DFT results

Formula; Space group; Functional; Result
MgV5O12; P1; HSE06; calculated lowest direct bandgap 1.77 eV
Sc3Zr3TaN8; R-3m; HSE06; bandgap calculated with spin–orbit coupling (SOC) 0.00 eV
Cu7Mn11O24; P1; HSE06; calculated E_gap 0.69 eV
monoclinic MoCaO3; C2/c; r2SCAN+U; valence-band separation Ev1 − Ev2 within the VBM spin channel 0.07 eV
tetragonal ZnPd12Sc3; P4/mmm; r²SCAN; "Bader partial charge averaged over Sc sites 1.66 e; Bader partial charge averaged over Pd sites -0.46 e; Bader partial charge averaged over Zn sites 0.55 e"
tetragonal WFe3Sr4O12; P4/mmm; r2SCAN+U; "nearest-neighbour bond length d(Fe–O) 1.89 Å; nearest-neighbour bond length d(W–O) 1.90 Å; nearest-neighbour bond length d(Sr–O) 2.70 Å"
rhombohedral Ru2CsO8; R-3m; r²SCAN; "volume-normalized absorption cross section of a small nanosphere in water (400–700 nm) 0.69 μm²/μm³; volume-normalized absorption cross section of a small nanosphere in water (700–1350 nm) 0.07 μm²/μm³"
triclinic Hf3Gd4O12; P-1; r²SCAN; "normalized volume derivative of the magnetic moment, (V/M)(dM/dV) 0.02; K 170 GPa"